Crystal	Symmetry	Functional	Lattice thermal conductivity along a at 300 K by the Boltzmann equation in r2SCAN [W/(m K)]	Lattice thermal conductivity along b at 300 K by the Boltzmann equation in r2SCAN [W/(m K)]	Lattice thermal conductivity along c at 300 K by the Boltzmann equation in r2SCAN [W/(m K)]	Free path beyond which half of the heat is carried at 300 K by the Boltzmann equation in r2SCAN [nm]	Mean lattice thermal conductivity with one isotope of each element at 300 K by the Boltzmann equation in r2SCAN [W/(m K)]	Share of the heat-carrying phonons' scattering that is by four-phonon collisions at 300 K by the Boltzmann equation in r2SCAN [%]
Al2Ge4O11	P-1, triclinic	r2SCAN+rVV10	5.05	6.12	3.54	9.2	5.05	8.0
ZnBeS2	I-42d	r2SCAN	21.27	21.27	20.95	243.7	22.24	7.0